First-principles data

post-perovskite CaRhO3
functional: PBEsol
majority-spin plasma energy: 0.20 eV
Fermi-level DOS of majority-spin electrons: 0.036 per eV per atom
e–ph coupling parameter λ_maj of majority-spin electrons: 0.024
transport e-ph coupling strength of majority-spin electrons: 0.025
plasma frequency of the minority-spin carriers: 1.9 eV
minority-spin DOS at E_F: 0.33 per eV per atom

Fe7Pt (space group Im-3m)
functional: PBEsol
majority-spin plasma energy: 4.5 eV
Fermi-level DOS of majority-spin electrons: 0.26 per eV per atom
e–ph coupling parameter λ_maj of majority-spin electrons: 0.093
transport e-ph coupling strength of majority-spin electrons: 0.10
plasma frequency of the minority-spin carriers: 3.0 eV
minority-spin DOS at E_F: 0.38 per eV per atom